Calculated properties

Task: estimate the DD-PBE0 on HSE06 geometries result for a F interstitial next to a Cl-for-C substitution in 4H-SiC [No. 186] (4H polytype, charge +1, spin 1/2, on the hexagonal site of C, about C1 symmetry, nucleus: F with 1 Si at 1.75 Å, part of the defect, 2.81 Å from the atom with the most spin).
Answer: a_iso(¹⁹F) -1.28 MHz, ¹⁹F dipolar hyperfine coupling T (A∥ = A_iso + 2T) 1.77 MHz and Voronoi atomic spin population ρ 0.006 electrons

Q: What does a collision-limit estimate on ωB97M(2)//PBE0-D3(BJ) give for the gas-phase reaction YCl3(NCMe) → YCl3 + MeCN (NCMe: acetonitrile) (remark: not checked against measurements)?
A: The upper-bound log10 k(p→∞) at 200 °C, with k in s⁻¹ is 2.5.

Task: estimate the r2SCAN meta-GGA result for N on O's site in amorphous Ga-Zn oxide (Ga:Zn = 2:1) (charge +1, as N bonded to an O, with O bonded to Ga at 1.90 Å, Zn at 2.11 Å, and N bonded to Ga at 1.90 Å, Zn at 2.10 Å, Ga at 2.11 Å) (remark: a learned potential made the glass).
Answer: O–N bond length 1.530 angstrom, maximum harmonic wavenumber ν̃_max of the defect atoms, host held fixed 767 cm⁻¹, net charge on that O (Bader partitioning) -0.89 e and net charge on that N (Bader partitioning) -0.91 e

Q: What does BEEF-vdW on rev-vdW-DF2 geometries give for an ordered monolayer of the carboxylic acid C7H6O2 (R-COOH → RCOO* + ½ H2, R = phenyl) on bare Pd(111) (remark: not checked against measurements; r2SCAN+rVV10's magnetism here may be an artefact; a small difference, which magnifies errors; at one density or more, without spin, though the layer may be magnetic)?
A: The ΔE per added molecule (4.36 → 5.09 molecules/nm², ΔE < 0 favorable) is 0.1 eV.

Q: What does r²SCAN with HSE06 band edges give for a Pd-for-B substitution in zinc-blende BN (remark: less sure for a partly filled d or f shell; the host's gap may be too narrow)?
A: The (+/0) level relative to the valence band maximum is 1.62 eV, the (+/0) level's depth below the conduction band minimum is 4.17 eV, the (0/−) level relative to the valence band maximum is 3.54 eV, the (0/−) level's depth below the conduction band minimum is 2.25 eV, the (−/2−) level relative to the valence band maximum is 4.73 eV and the (−/2−) level's depth below the conduction band minimum is 1.06 eV.

Q: What does PBEsol on r²SCAN+rVV10 geometries give for a free-standing (101) film of 6 cation layers cut from tetragonal (P42/nmc) Hf0.5Zr0.5O2 (indexed on a 3.6 × 3.6 × 5.2 Å cell, Hf and Zr in alternate planes, 1×2 cell, bare, doped with 2 La for Hf and 1 O vacancy per 90 Å² cell, dopants in the middle layers) (remark: not checked against measurements; the doped film is only metastable)?
A: The La doping energy ΔE with uptake of La2O3 (hexagonal) and release of HfO2 (monoclinic) is 0.038 eV per La.

Q: What does r2SCAN meta-GGA give for a F-for-N substitution next to an As-for-N substitution in wurtzite GaN (net magnetization 0 μB (q = +2), 1 μB (q = +1), metastable geometry for q = +2) (remark: one charge is never the lowest (negative U))?
A: The total mass-weighted distortion ΔQ (+2/+1) is 4.47 amu^½ Å and the largest atomic displacement between the +2 and +1 charge states is 0.58 angstrom.

Q: What does HSE06-D3(BJ) on r²SCAN+rVV10 geometries give for one N atom on free-standing bicrystalline graphene with a 21.8° misorientation (pentagon-heptagon tilt boundary) (remark: r2SCAN+rVV10 missed the one such barrier measured; bonds of the sheet break open; partly strain, at r2SCAN+rVV10's lattice constant)?
A: The transition-state energy for permeation relative to the free atom is -1.06 eV, the ETS for penetration relative to ½ N2 is 3.81 eV and the saddle-point energy for passage through the sheet, relative to the pristine-sheet adatom is -0.66 eV.

Q: What does r2SCAN meta-GGA give for an O atom (neighbours Ga at 1.85 Å (which has 4 O), Zn at 2.01 Å (3 O), Zn at 2.07 Å (5 O), Ga at 2.13 Å (5 O); 2.76 Å from the defect) at an O vacancy (charge 0; the missing O was bonded to 1 Ga and 3 Zn; nearest metals Zn at 1.7 Å, Zn at 1.7 Å, Zn at 1.9 Å, Ga at 2.1 Å and Ga at 3.3 Å) in amorphous In-Ga-Zn-O (In:Ga:Zn = 1:3:6) (remark: such values missed their lab check; a learned potential made the glass)?
A: The NQCC C_Q for ¹⁷O is -2.84 MHz and the asymmetry parameter η of the electric field gradient tensor is 0.40.

Task: estimate the LAK on r²SCAN geometries result for an O atom (bonded to 3 In and 1 Ga at 2.08 to 2.22 Å) in amorphous In-Ga-Zn-O (In:Ga:Zn = 2:3:1) (pristine, quenched model 7) (remark: such values missed their lab check; a learned potential made the glass).
Answer: NQCC C_Q for ¹⁷O -1.70 MHz

Task: estimate the rev-vdW-DF2 result for CH3CCHC(CH2)O* → CH3CCHCCH2* + O* on θ-CuAl2(101) (Al/Cu-terminated) (remark: not checked against measurements).
Answer: ΔrE for separately adsorbed species -0.91 eV

Task: estimate the PBEsol ΔSCF on HSE06 geometries result for an O atom (bonded to 1 O at 1.44 Å and 2 Hf at 2.05 to 2.65 Å; 3.1 Å from the defect's centre; 0.3 Å into the monoclinic HfO2 from the interface) at Y on Hf's site (charge +1; 1.0 Å into the monoclinic HfO2 from the interface) in a stack of monoclinic HfO2(001) on amorphous SiO2 (remark: atoms' shifts narrowly missed their lab check; one small model of the interface; a final state kept from drawing electrons into an empty level).
Answer: O 1s BE shift vs. the same atom without the defect 3.27 eV, contribution of initial-state effects to the oxygen 1s XPS shift compared with the same atom without the defect 3.11 eV and final-state relaxation contribution to the O 1s BE shift vs. the same atom with no defect 0.16 eV

Q: What does r²SCAN+rVV10 give for the reaction O-AlMe(OiPr)* + H2 → O-AlH(OiPr)* + CH4 (co-reactant's ligand exchange; following O-H* + AlMe2(OiPr) → O-AlMe(OiPr)* + CH4; the grafted Al is bonded to one O and one OH of the surface) on α-cristobalite SiO2(101) with 4.9 single silanols per nm² (1.63 nm² cell)?
A: The position of the slab's highest filled level on the vacuum scale prior to the reaction step is -6.75 eV, the energy of the slab's lowest unoccupied state relative to the vacuum level before reaction is -1.47 eV and the surface-normal dipole of the simulation cell at the TS minus that of the surface before reaction (positive outwards) is 0.12 e Å.

Task: estimate the rev-vdW-DF2 on r²SCAN+rVV10 geometries result for one HF molecule in amorphous SiOₓ with x = 1.75 (modelled as Si40O70) (at one cell's lowest site, centred 2.61 Å from the nearest atom of the undisturbed glass, closest contact H to O 1.67 Å) (remark: not checked against measurements; the glass is a bond-switching model).
Answer: E_sol (vs. free gas, < 0 if bound) -0.57 eV

Task: estimate the DFT-LDA result for a bilayer of α-In2Se3-type Ga2Te3 (fourfold side down) in AbBcA CbBaC stacking (bottom-up stacking notation, uppercase anions) (remark: not checked against measurements; rough, as the gap is nearly or fully closed; a layer's own planes slip at some shifts, so it may keep its form only by symmetry).
Answer: valence-band maximum (VBM) vs. vacuum above the slab -5.242 eV and CBM energy referenced to the top-surface vacuum level -5.343 eV

Q: What does HSE06 ΔSCF on r²SCAN+rVV10 geometries give for a surface Ga atom (bonded to 3 O, and to O of the adsorbate; 0.4 Å below the adsorbate-free surface's top heavy atom) beside intact adsorbed HCOOH on bare (010)-oriented β-Ga2O3 surface (adsorbed at a surface density of 0.73 × 10¹⁴ per cm²) (remark: its lab check passed, but had no case like this; the surface is metastable, as it has a lower form; its calibration, in a metal, may not carry over; at best metastable, as a reacted form is lower; a bond of the surface opens)?
A: The EB(Ga 2p3/2) (adsorbate-free surface E_vac = 0, calibrated to one experimental line) is 1123.46 eV.

Task: estimate the binary-encounter-Bethe (BEB) theory on Hartree-Fock orbitals with an ωB97M-V threshold result for gaseous Co(SiH3)(CO)3 (name: tricarbonyl(silyl)cobalt) (remark: not checked against measurements; its ionization threshold is unsure).
Answer: total electron-impact ionization cross section at 8 eV 0.00577 Å² and total electron-impact ionization cross section at 10 eV 0.327 Å²

Q: What does rev-vdW-DF2 give for the band of the Al-O stretch of O bonded to Al and Hf (mixed with the Hf-O stretch of O bonded to Al and Hf; one mode per cell) at the reacting site after the step O-H* + HfCl4 → O-HfCl3* + HCl on OH/H-terminated AlN(10-10) (one OH on each surface Al, one H on each surface N) (cell area 0.9 nm²) (remark: not checked against measurements; the product may have lower forms)?
A: The infrared intensity per cell for polarization perpendicular to the surface is 180 km/mol.

Q: What does ωB97X-V give for the reactant adduct in the vapor-phase ligand-exchange step Mo(C2H5)Cl3 + Zn(C2H5)2 → Mo(C2H5)2Cl2 + Zn(C2H5)Cl (triplet spin state)?
A: The Mo-Cl bond length (bond that breaks during the reaction) is 2.29 angstrom, the Mo-Cl Mayer bond order (bond broken by the reaction) is 0.98, the Zn-C bond length (bond that breaks during the reaction) is 2.03 angstrom, the Zn-C Mayer bond order (bond broken by the reaction) is 0.72, the Mo–C separation for the bond created by the reaction is 2.59 angstrom and the bond order (Mayer) of the Mo–C bond formed on going from reactants to products is 0.31.

Task: estimate the r²SCAN molecular dynamics result for the recoil ejection of Hf from the surface of hydroxylated monoclinic HfO2(001), with 7.6 bridging OH per nm², then modified (OH replaced by F: 0.9 per nm²) (kick along the outward normal to the Hf atom, which has 5 Hf-O and 1 Hf-F bonds to the surface and lies 1.75 Å below the highest atom, 1.06 nm² cell at 0 K, one trajectory after a recoil of 17.22 eV, the departing fragment being the kicked atoms with any ligands that hung on them, less any that have broken away) (remark: may be off, as the trajectory didn't conserve energy well).
Answer: kinetic energy associated with the fragment's normal velocity at 13.3 fs 14.49 eV, kinetic energy associated with the fragment's normal velocity at 25.3 fs 11.60 eV, kinetic energy associated with the fragment's normal velocity at 40.3 fs 8.93 eV, kinetic energy associated with the fragment's normal velocity at 58.3 fs 6.91 eV, kinetic energy associated with the fragment's normal velocity at 77.8 fs 4.70 eV and kinetic energy associated with the fragment's normal velocity at 103.3 fs 3.13 eV

Q: What does r²SCAN+rVV10//rev-vdW-DF2 give for surface dissociation of CuO(cod)* into CuO* and cod* on Cu(111) (cod: 1,5-cyclooctadiene) (remark: the same calculation in rev-vdW-DF2 missed its lab check; the saddle has no imaginary mode on a rigid slab)?
A: The forward activation barrier from the adsorbed reactant is 1.23 eV.

Task: estimate the HSE06 hybrid DFT result for a Pt-for-Zn substitution in Zn7MgSe8 [No. 216] (ordered alloy, Wyckoff position 4b, coordinated by 4 Se at an average distance of 2.47 Å).
Answer: distance between Pt and its nearest neighbor Se in the +1 charge state 2.48 angstrom, Pt displacement from the ideal lattice site, charge state +1 0.03 angstrom, distance between Pt and its nearest neighbor Se in the 0 charge state 2.50 angstrom, Pt displacement from the ideal lattice site, charge state 0 0.17 angstrom, distance between Pt and its nearest neighbor Se in the -1 charge state 2.50 angstrom and Pt displacement from the ideal lattice site, charge state -1 0.13 angstrom

Q: What does r2SCAN meta-GGA give for a H interstitial next to substitutional Sn in C [No. 227] (ground-state structure at each charge state q)?
A: The minimum eigenvalue of the elastic dipole tensor P(q = +1), electron chemical potential at the VBM (positive for a defect that expands the host) is 43.3 eV, the elastic dipole P_mid (intermediate eigenvalue, positive for outward expansion of the crystal), charge +1, EF = VBM is 60.1 eV and the largest principal value of the elastic dipole tensor in charge state +1 with the Fermi level at the VBM (positive for lattice expansion) is 60.1 eV.

Q: What does RPBE//rev-vdW-DF2 give for the reaction Ir(acac)3* → Ir(acac)2* + acac* on Ir(211) precovered with 4.4 Al per nm² (1.82 nm² cell, acac: acetylacetonate) (remark: DFT didn't follow the whole path)?
A: The transition-state energy relative to the gas-phase reactant is 1.03 eV.

Q: What does r²SCAN ΔSCF on r²SCAN+rVV10 geometries give for an O atom (bonded to Mo, and to Si of the surface; O-Mo 1.89 Å, O-surface Si 1.68 Å) of intact adsorbed MoO2Cl2 on clean Si(100)-p(2×2) surface with asymmetric dimers (adsorbed at a surface density of 0.85 × 10¹⁴ per cm²) (remark: its lab check passed, but had no case like this; at best metastable, as a reacted form is lower; less sure, as electrons probably drifted into a level that the hole pulls down)?
A: The EB(O 1s) (adsorbate-free surface E_vac = 0, calibrated to one experimental line) is 536.22 eV.

Q: What does PW6B95-D3(BJ)//ωB97X-D3(BJ) give for the gas-phase abstraction Ir(MeCp)(chd) + F → Ir(cyclo[C(CH2)CHCHCHCH])(chd) + HF (chd: 1,3-cyclohexadiene) (remark: the same calculation in ωB97M-V missed its lab check on transition metals' reaction enthalpies)?
A: The ΔrH(298 K) is -180.2 kJ mol⁻¹.

Q: What does HSE06 hybrid DFT give for Ca on Al's site next to interstitial H in alpha-Al2O3 [R-3c] (charge +2, spin 1, about C1 symmetry, nucleus: Al with 6 O at 1.80 to 2.12 Å, 5.85 Å from the atom with the most spin) (remark: the isotropic part lacks core polarization)?
A: The isotropic ²⁷Al HFCC is -12.2 MHz and the ²⁷Al anisotropic hyperfine constant b (A∥ = a + 2b) is 0.28 MHz.

Q: What does HSE06 on r²SCAN geometries give for an O atom (neighbours Zn at 1.86 Å (which has 4 O), Ga at 1.86 Å (5 O), Ga at 1.88 Å (3 O); 3.26 Å from the defect) at an O vacancy holding one H (charge 0; as H on metal; the missing O was bonded to 2 Ga and 1 Zn; nearest metals Ga at 1.8 Å, Ga at 1.9 Å, Zn at 2.1 Å, Zn at 3.5 Å and In at 3.7 Å) in amorphous In-Ga-Zn-O (In:Ga:Zn = 1:4:1) (remark: not checked against measurements; a learned potential made the glass; it may ionize in a larger cell; this form is never the stable one in HSE06)?
A: The ¹⁷O isotropic hyperfine coupling constant is -73.6 MHz, the ¹⁷O hyperfine principal value (smallest in magnitude) is -62.5 MHz, the ¹⁷O hyperfine tensor eigenvalue of second-largest magnitude is -63.1 MHz and the oxygen-17 principal hyperfine parameter A of largest magnitude is -95.3 MHz.

Q: What does r²SCAN with HSE06 band edges give for a Cr interstitial in luzonite AlGa3As4 [No. 215] (alloy with ordered site occupancies) (remark: a lower state may be missing; a further charge may be stable)?
A: The upper limit of the stable charge-state range is 1 e and the minimum stable charge state is 0.00 e.

Q: What does ωB97M-V/C-PCM//B3LYP-D4 give for the aqueous cleavage of the B-O bond of B(OH)2-OSi(OH)3 (a cluster model of borosilicate glass) by HF2⁻ (6 further explicit waters, etchant at 1 mol/L, associative path) (remark: this method missed its lab check)?
A: The maximum Gibbs energy rise from the reactants or any minimum to a later transition state at 25 °C is 38.5 kJ mol⁻¹ and the log10 k (Eyring, per bond, k in s⁻¹, 25 °C, 1 M etchant) is 6.1.

Q: What does rev-vdW-DF2 give for CCCHCHCC on Si/Ti-terminated Ti5Si3(0001) (remark: the program warned about an electronic state)?
A: The d_min(C–Ti), adsorbate C to surface Ti is 1.98 angstrom, the d_min(C–Si), adsorbate C to surface Si is 1.84 angstrom, the longest carbon-carbon bond length in the adsorbate is 1.45 angstrom and the longest C-H bond length in the adsorbate is 1.10 angstrom.

Q: What does r2SCAN meta-GGA give for an excess boron atom in a-TaN (one simulation cell, top saddle of the lowest-energy percolating diffusion path, with N at 1.39 Å and Ta at 2.13, 2.33, 2.36 Å, ZPE neglected) (remark: not checked against measurements; the glass itself settled at a site, which makes this unsure; a most stable site has a host atom moved to another place, and a lower one may have been missed; for H in metallic glasses such barriers are mostly above the measured ones; a learned potential made the glass)?
A: The activation energy for diffusion is 3.54 eV.